First-principles data

[RPBE] a perfect crystal of fcc Cu, pulled normal to (410) at 0 K with the lateral lattice held and no shear, in its smallest cell, which allows no slip (remark: not checked against measurements): theoretical strength σ_th (maximum normal stress in tension) = 19.0 GPa
[r²SCAN] cubic Ru [Fm-3m, #225], uniaxial tension along [100] superimposed on a constant hydrostatic tensile stress of 2 GPa, other stress components relaxed, stress and strain relative to the hydrostatic state (remark: not checked against measurements; in r2SCAN an instability sets in before the peak): ideal tensile strength σ_ideal at the first Cauchy stress maximum = 48.0 GPa, engineering strain corresponding to the ideal tensile strength = 22.5 %